Computed values

Formula & Symmetry & System & Method & Median free path (heat carriers) [nm] & Median speed (heat carriers) [km/s] & Median lifetime (heat carriers) [ps] \\
\hline
Ru(TeO3)2 & P21/c & at 600 K & r2SCAN & 18 & 2.1 & 7.6 \\